Calculated properties

| formula | symmetry | measured | functional | remark | result |
|---|---|---|---|---|---|
| tetragonal iron(II) orthogermanate | I4_1/a | Fe2GeO4 (Fd-3m): bulk modulus 196 GPa | r²SCAN+U | - | linear pressure coefficient of Eg 15.3 meV/GPa; calculated band gap volume deformation potential -2.85 eV; calculated logarithmic volume derivative of the minimum direct bandgap -2.89 eV; logarithmic derivative of the magnetic moment with respect to volume 0.06; hydrostatic bulk modulus 187 GPa |
| Ca2Ni3ZnGe4 | P-4m2 | - | r2SCAN | - | Zn quadrupolar coupling constant CQ (absolute value) 0.648 MHz; max. NQR freq. (Zn) 0.194 MHz |
| CaTmInCl6 | P-31c | - | HSE06 | 4f levels left out | calculated bandgap 4.6 eV |
| orthorhombic CrFe14Ir | Cmmm | - | r2SCAN | - | ⟨V_Bader⟩(Cr) 11.0 Å3; ⟨V_Bader⟩(Fe) 11.6 Å3; ⟨V_Bader⟩(Ir) 18.6 Å3 |
| tetragonal AuNb2Pd9 | P4/mmm | - | r2SCAN | - | N(EF) 0.26 per eV per atom |
| tetragonal Co8Cu | I4/mmm | - | r2SCAN | - | Co-3d N(EF) per eV per Co atom 0.57; Cu-3d N(EF) per eV per Cu atom 0.15 |
| monoclinic Cr2Se4Zr | C2/m | - | r2SCAN | - | bulk resistivity times mean free path along the axis where the product is largest 111 ×10⁻¹⁶ Ω m²; degree of spin polarization of the current 43 % |
| Mg2InGa9 | P4/mmm | - | r2SCAN | - | Ga 4p electron count per atom (filled states) 2.0; mean energy of the filled gallium 4p states measured from the Fermi level -3.97 eV |
| cubic AlMgNiPd | F-43m | - | r2SCAN | - | shear modulus 47.8 GPa; Young's modulus E 128 GPa; negative ratio of transverse to axial strain 0.34; mass per unit volume 6.53 g/cm³; hydrostatic bulk modulus 135 GPa; A^U 2.6 |
| rhombohedral Fr2GeO12Te3 | R-3m | - | HSE06 | - | calculated Eg (direct) 2.51 eV; calculated band gap including spin-orbit coupling 2.20 eV; calculated Eg^dir (with SOC) 2.52 eV |
| orthorhombic Nb2RuZr | Immm | - | r2SCAN | - | Bader partial charge averaged over Zr sites 1.29 e; Bader partial charge averaged over Nb sites 0.19 e; Bader partial charge averaged over Ru sites -1.66 e |
| monoclinic Ag2AtF·H2O | P2_1 | - | r²SCAN+rVV10 | - | shortest O–H distance 0.99 Å; shortest H–F distance 1.55 Å; shortest Ag–O distance 2.31 Å; shortest Ag–F distance 2.33 Å; shortest Ag–At distance 2.85 Å |
| triclinic F2NaO2P | P-1 | - | r2SCAN | - | conduction-band effective mass 0.60 m_e |
| tetragonal Fe5Si4W | P4/mmm | - | r2SCAN | - | magnetic moment per atom 0.0 μB per atom |
| tetragonal AgBaCu | I-4m2 | - | r2SCAN | - | bulk resistivity times mean free path along the axis where the product is largest 29.4 ×10⁻¹⁶ Ω m² |
| Fe9ZnSi2 | I4/mmm | - | r2SCAN | - | unscreened Drude plasma frequency ħω_p 5.31 eV; energy of the lowest plasmon mode 18.54 eV; solar absorptance αs (opaque) 39 %; T_vis of a 10 nm film 21 %; width of the hyperbolic region 0.00 eV; mean imaginary part of the interband dielectric function from 800 to 2500 nm 28 |
| hexagonal As2Ti6Zn | P-62m | - | r2SCAN | - | ⟨V_Bader⟩(Ti) 12.5 Å3; ⟨V_Bader⟩(Zn) 20.9 Å3; ⟨V_Bader⟩(As) 24.1 Å3 |
| tetragonal BiOSeTl | P4/nmm | - | HSE06 | - | calculated bandgap 0.8 eV |
| orthorhombic As4BiSn3 | Cmmm | - | r²SCAN+rVV10 | - | unscreened Drude plasma frequency ħω_p 6.81 eV; smallest principal value of unscreened ħω_p 6.52 eV; energy of the lowest plasmon mode 16.23 eV; LSPR quality factor −ε′/ε″ (λ = 633 nm) 0.82; solar absorptance αs (opaque) 21 %; T_vis of a 10 nm film 9 % |
| tetragonal Ba3O5P2U2 | I4/mmm | - | r2SCAN | - | size of the spin moment per uranium atom with spin-orbit interaction included 0.91 μ_B |
| stannite-type CZGeSe | - | - | r2SCAN | - | Zn quadrupolar coupling constant CQ (absolute value) 4.56 MHz; max. NQR freq. (Zn) 1.37 MHz; Vzz(Ge) 0.57 ×10²¹ V/m²; (Vxx − Vyy)/Vzz at the Ge site 0.00; Ge quadrupolar coupling constant CQ (absolute value) 2.70 MHz; max. NQR freq. (Ge) 0.451 MHz |
| tetragonal neodymium diselenide | P4/nmm | - | r2SCAN | - | Nd 5d electron count per atom (filled states) 1.9; Se 4p electron count per atom (filled states) 4.5; mean energy of the filled selenium 4p states measured from the Fermi level -3.16 eV |
| Ba2B2O5 | P-1 | - | r2SCAN | - | C45 6.4 GPa; C46 6.1 GPa; C56 4.4 GPa |
| trigonal LaPd2ScZn2 | P-3m1 | - | r2SCAN | - | N(EF) 0.77 per eV per atom |